First-principles data

[r²SCAN] Li2SbF5 (space group Cm): energy of the self-trapped hole level above the valence band maximum = 3.40 eV, self-trapped hole (STH) binding energy = 1.47 eV, energy barrier for small-polaron hopping of holes = 0.526 eV
[r²SCAN] BaZnBe2O4 (space group P-62c): energy of the self-trapped hole level above the valence band maximum = 1.24 eV, self-trapped hole (STH) binding energy = 0.32 eV
[r²SCAN+rVV10] CaPbO2 (space group Pmmn): energy of the self-trapped hole level above the valence band maximum = 0.89 eV, self-trapped hole (STH) binding energy = 0.143 eV
[r²SCAN] Li2Zr4O9 (space group P-3c1): energy of the self-trapped hole level above the valence band maximum = 2.09 eV, self-trapped hole (STH) binding energy = 0.801 eV
[r²SCAN] ordered Sr0.5Ca0.5CO3 (space group Pmc2_1, No. 26): energy of the self-trapped hole level above the valence band maximum = 2.29 eV, self-trapped hole (STH) binding energy = 0.973 eV
[r²SCAN] Y3GaO6 (yttrium gallium oxide) (space group Cmc2_1, No. 36): energy of the self-trapped hole level above the valence band maximum = 1.88 eV, self-trapped hole (STH) binding energy = 0.60 eV, O-centered hole polaron level depth = 1.88 eV
[r²SCAN+rVV10] Ba2CuO2Cl (space group R-3m): energy of the self-trapped hole level above the valence band maximum = 1.05 eV, self-trapped hole (STH) binding energy = 0.46 eV
[r²SCAN] SrAlTaO5 (strontium aluminum tantalum oxide) (space group C2/c, No. 15): energy of the self-trapped hole level above the valence band maximum = 2.43 eV, self-trapped hole (STH) binding energy = 0.88 eV
[r²SCAN+rVV10] BaSr2I6 (barium strontium iodide) (space group C2/c, No. 15): energy of the self-trapped hole level above the valence band maximum = 1.96 eV, self-trapped hole (STH) binding energy = 0.695 eV
[r²SCAN] Al2WO6 (aluminum tungsten oxide) (space group P-31m, No. 162): energy of the self-trapped hole level above the valence band maximum = 1.58 eV, self-trapped hole (STH) binding energy = 0.38 eV, O-centered hole polaron level depth = 1.58 eV
[r²SCAN+rVV10] C2F6 (space group C2/m): energy of the self-trapped hole level above the valence band maximum = 4.01 eV, self-trapped hole (STH) binding energy = 1.401 eV
[r²SCAN+rVV10] KNd2CuS4 (potassium neodymium copper sulfide) (space group Cmcm, No. 63): energy of the self-trapped hole level above the valence band maximum = 0.34 eV, self-trapped hole (STH) binding energy = 0.03 eV